At the HSE06 level, AgPdSn (#26) (on the lattice of AgInSn) (remark: doubtful: a control may not isolate what it is meant to, or may not be quite as described) shows a N(E) within ~0.4 eV of EF of 0.361 states/eV per atom.
At the PBEsol level, cubic CaSiO3 perovskite shows a total (electronic + ionic) dielectric constant of 22. Experiment gives CaSiO3 (wollastonite, P-1) a static permittivity of 6.6.
According to HSEsol, Al2Tl2SSe3 (P3m1) (remark: doubtful: the gap is so narrow that the bands may be crossed or inverted) has a theoretical bandgap of 0.1 eV.
At the GFN1-xTB (tight binding) level, Ge-III (+1.12% shear strain between [110] and [001]) shows an elastic strain energy of 0.335 meV/atom and a shear stress of 0.429 GPa.
At the PET-OMAD-S (machine-learned potential) level, TlCdBiCl6 (#149) (remark: without LO-TO splitting) shows an ω_max(Γ) of 242 cm^-1.
According to HSE06, TiNiCuAl (F-43m) (-1% biaxial strain in the (001) plane) has a theoretical bandgap of 0.0 eV.
According to SevenNet-l3i5 (machine-learned potential), Er2In2S (#166) (remark: without LO-TO splitting) has an ω_max(Γ) of 314 cm^-1.
According to HSE06, ScInS2 (R-3m) (-1% biaxial strain in the (0001) plane) has a theoretical bandgap of 0.8 eV.
According to r2SCAN, YAgSSe (#4) has a closest interatomic contact involving silver of 2.622 angstrom.
According to PBEsol+D3, ordered Mg0.75Hg0.25S (#65) has a lowest zone-centre optic mode frequency (negative when imaginary) of 66.41 cm^-1.
At the PBEsol level, HfPdAgSn (F-43m) (on the lattice of HfPdAgAl) shows a lowest zone-centre optic mode frequency (negative when imaginary) of 124.0 cm^-1.
At the MACE-MPA-0+D3(BJ) (machine-learned potential) level, TaS2H (R3m) shows an elastic stiffness c44 of 8.03 GPa and a νH of 0.248.